Calculated properties

| Formula | System | Functional | Height of Sb above the clean surface's top atoms [Å] | Displacement of Sb from the lattice site [Å] | Distance from Sb to the nearest Si [Å] | Distance from Sb to the nearest Ti [Å] | Bader charge of Sb [e] | Largest displacement of a host atom [Å] |
|---|---|---|---|---|---|---|---|---|
| TiSi(210) slab with one Sb atom substituted at the Si site 3.4 Å below its Si/Ti-terminated surface | lattice parameters b < c < a | rev-vdW-DF2 | -3.26 | 0.15 | 2.59 | 2.61 | -1.02 | 0.22 |